Computed values

Compound & Symmetry & Functional & Result \\
\hline
monoclinic GeO₆Si₂ & No. 5 & rigid-ion Morse (force field) & cell volume per atom 13.7 A^3/atom \\
GaB3N2P2 & P3m1 & PBE+D3(BJ) & cell volume per atom 11.4 A^3/atom \\
cubic Cs₂F₆NiTl & No. 225 & DFT-LDA & computed E_g 0.00 eV \\
tetragonal AsIn₃P₂ & No. 119 & GW (G0W0@PBE) & computed E_g 0.79 eV \\